DFT results

Ti₂NbC₃ (space group #164), (10-12) facet by r2SCAN -> work function 3.93 eV
Sc₃Cu₂Ga (space group #164), (0001) facet by r²SCAN+rVV10 -> work function 3.19 eV
Ca₅Si₃ (space group #140), (001) facet by PBEsol -> work function 3.84 eV
La₅Sb₄Te (space group #71), (105) facet by r²SCAN+rVV10 -> work function 3.41 eV
Si₄TeS (space group #13), (010) facet by r²SCAN+rVV10 -> work function 4.61 eV
Lu₅Ga₃ (space group #193), (10-12) facet by r2SCAN -> work function 3.70 eV
La₃Bi₂Te (space group #71), (103) facet by r2SCAN -> work function 3.07 eV
Hf₃Os₃GeAs₂ (space group #189), (10-11) facet by r2SCAN -> work function 4.08 eV